DFT results

In experiments on CaF2 (Fm-3m), the exciton binding energy is 1 eV (single crystal, from exciton peak to conduction band bottom, spectra accuracy about 0.6 eV, X-ray emission/quantum yield spectra) and the refractive index is 1.434 (average index). Calculations on CaF2 (Fm-3m) with HSE06+BSE yield an exciton binding energy (lowest direct state) of 1.291 eV, a first bright exciton energy EX of 8.403 eV and a n at 589 nm including e–h interaction of 1.561.